Simulation summary

crystal	case	method	remark	activation energy [eV]	reverse barrier from the adsorbed products [eV]	energetic span of the reaction path, desorption included (largest rise from any state to a later one) [eV]
otherwise unpassivated Si(001)-(2×1)	reaction CH2CH(CH3)2* → H* + CH2C(CH3)2(g) (β-hydride elimination; the group's β H atom goes to a surface Si atom that is two bonds from its site) at the two atoms of one dimer (Si-CH2CH(CH3)2 and Si-H), 2.36 nm² cell	r2SCAN+rVV10	not checked against measurements; a state with two lone dangling bonds may have a lower, spin-polarized form	1.25	0.45	1.70